Simulation summary

When Zr₈In₄AlGa₃ (space group I4/mmm, no. 139) is calculated with r2SCAN meta-GGA, the calculated band gap is 0.0 eV. When Ta_Ti in Ca₂TiIr₃ (space group P6₃/mmc, no. 194) (substituted fraction x = 1/6) is calculated with HSE06 hybrid DFT (remark: doubtful: it includes the strain energy of another functional's geometry), the substitution energy is 0.2 eV. We ran DFT (PBEsol) on Hf₄Fe₂PdPtSb₄ (space group I4̄, no. 82) and found that its volume is 19 Å³ per atom. When the Sc₃Ru₂Ni (110) surface (space group P4/mmm, no. 123) (slab thickness = 9.0 Å) is calculated with r2SCAN meta-GGA, the work function is 4.0 eV.